DFT results

Pt₂CuAg (#166)
functional: r2SCAN
B0: 197 GPa

HgZn3O4 (Pmn21), (010) surface
functional: r2SCAN
ionization potential (IP): 5.90 eV